Calculated properties

pristine MgO(100), ordered monolayer of the phosphonic acid C12H27O3P (R-PO(OH)2 → RPO3H* + H*, R = dodecyl, H* on a surface anion) by optB88-vdW on rev-vdW-DF2 geometries (remark: not checked against measurements; a small difference, which magnifies errors) => reaction energy per added molecule (on going from 3.25 to 3.79 per nm², negative if favourable) -4.0 eV
bare Ir(111), ordered monolayer of the phosphonic acid C11H26NO3P (R-PO(OH)2 → RPO3H* + ½ H2, R = 11-aminoundecyl) by r2SCAN+rVV10 on rev-vdW-DF2 geometries (remark: not checked against measurements; a thicker slab probably binds a little more strongly; a small difference, which magnifies errors) => reaction energy per added molecule (on going from 3.93 to 4.49 per nm², negative if favourable) -2.3 eV, reaction energy per added molecule (on going from 4.49 to 5.24 per nm², negative if favourable) -2.2 eV
clean Re(0001), ordered monolayer of the carboxylic acid C7H6O2 (R-COOH → RCOO* + ½ H2, R = phenyl) by BEEF-vdW on rev-vdW-DF2 geometries (remark: not checked against measurements; a small difference, which magnifies errors; at one density or more, a ring has leant over, and binds through its carbons) => reaction energy per added molecule (on going from 3.81 to 4.36 per nm², negative if favourable) 0.9 eV, reaction energy per added molecule (on going from 4.36 to 5.08 per nm², negative if favourable) -4.2 eV
bare rutile SnO2(110), ordered monolayer of the phosphonic acid C6H6F9O3P (R-PO(OH)2 → RPO3H* + H*, R = 1H,1H,2H,2H-perfluorohexyl, H* on a surface anion) by r2SCAN+rVV10 on rev-vdW-DF2 geometries (remark: not checked against measurements; sensitive to the slab's thickness; a small difference, which magnifies errors; at one density or more, protons moved, so the layer isn't quite the equation's product) => reaction energy per added molecule (on going from 1.86 to 2.33 per nm², negative if favourable) -4.2 eV
bare Rh(111), ordered monolayer of the phosphonic acid C11H23O3P (R-PO(OH)2 → RPO3H* + ½ H2, R = undec-10-enyl) by rev-vdW-DF2 (remark: not checked against measurements; a small difference, which magnifies errors) => reaction energy per added molecule (on going from 3.22 to 4.02 per nm², negative if favourable) -2.4 eV, reaction energy per added molecule (on going from 4.02 to 4.60 per nm², negative if favourable) -1.8 eV